DFT results

compound  space group  case  functional  remark  result
ThCr2Si2-type SrCo2Si2  No. 139  -  DFT-r2SCAN  -  lowest optical phonon at the zone centre (negative if imaginary) 153.8 cm⁻¹
AgAuIn2 intermetallic  No. 38  on the lattice of AgZnIn2  rev-vdW-DF2  doubtful  mean Fermi velocity 11.24 10⁵ m/s
In3Ga2N4As  No. 160  +2.25% uniaxial strain along [0001], other dimensions held  DFT-PBEsol  -  lowest optical phonon at the zone centre (negative if imaginary) 43.77 cm⁻¹
ordered GaAs0.5Sb0.5  No. 8  -3% uniaxial strain along [100]  DFT-r2SCAN  -  lowest optical phonon at the zone centre (negative if imaginary) 46.65 cm⁻¹